First-principles data

According to ωB97M-V//PBE0-D3(BJ), the gas-phase reaction TaCl4(NHiPr) → TaCl4 + NHiPr (remark: not checked against measurements) has a BDE at 298 K of 328.5 kJ/mol, a Gibbs energy change on reaction at 298 K and 1 bar of 271 kJ/mol, a Gibbs energy change on reaction at 500 K and 1 bar of 231 kJ/mol and a Gibbs energy change on reaction at 700 K and 1 bar of 191 kJ/mol.
According to PBE0-D3(BJ), the gas-phase reaction Rh(MeCp)(CO)2 → Rh(CO)2 + MeCp (remark: not checked against measurements) has a BDE at 298 K of 355.0 kJ/mol and a reaction entropy ΔSr (298 K, 1 bar) of 209 J/(mol K).
According to r²SCAN-D4//PBE0-D3(BJ), the gas-phase reaction AlMeCl2(SMe2) → AlMeCl2 + Me2S (remark: this method missed its lab check) has a BDE at 298 K of 106.5 kJ/mol.
According to ωB97M(2)//PBE0-D3(BJ), the gas-phase reaction MoOF4 → MoF4 + O (remark: not checked against measurements) has a BDE at 298 K of 595.4 kJ/mol.
According to PBE0-D3(BJ), the gas-phase reaction Sn(nPr)Cl3 → SnCl3 + nPr has a BDE at 298 K of 265.3 kJ/mol and a reaction entropy ΔSr (298 K, 1 bar) of 187 J/(mol K).
According to ωB97M(2)//PBE0-D3(BJ), the gas-phase reaction Ru(hfac)2 → Ru(hfac) + hfac (hfac: hexafluoroacetylacetonato) (remark: not checked against measurements; a ground state's spin is unsure) has a BDE at 298 K of 456.1 kJ/mol.
At the CCSD(T)//PBE0-D3(BJ) level, the gas-phase reaction MoO → Mo + O (remark: not checked against measurements) shows a BDE at 298 K of 511.0 kJ/mol.
According to ωB97M(2)//PBE0-D3(BJ), the gas-phase reaction Ni(hfac)2 → Ni(hfac) + hfac (hfac: hexafluoroacetylacetonato) (remark: not checked against measurements; a ground state's spin is unsure) has a BDE at 298 K of 345.1 kJ/mol.